First-principles data

A zinc substitutional on arsenic in Pt$_{3}$La$_{2}$As (space group Fmmm, no. 69) (1 out of 6) was studied in r²SCAN+D3(BJ)-ATM, where its energy of substitution equals 1.66 eV. AgCrY$_{2}$C (space group P4/mmm, no. 123) was studied in r2SCAN, where its lattice parameter a equals 5.023 Å and its lattice parameter c equals 3.888 Å. Within HSE06, CdGeAs2 (space group P-4m2) is found to have a calculated bandgap energy of 0.00 eV. Experiment gives CdGeAs2 (chalcopyrite, I-42d) a band gap of 0.53 eV (298 K). A bismuth substitutional on tin in SnCaO$_{3}$ (space group R$\bar{3}$, no. 148) (1 out of 8) was studied in r2SCAN, where its lattice parameter a equals 5.547 Å, its lattice parameter c equals 15.29 Å, its average distance from the dopant site to its 6 nearest neighbors equals 2.240 Å and its change in cell volume per atom equals 1.601 %.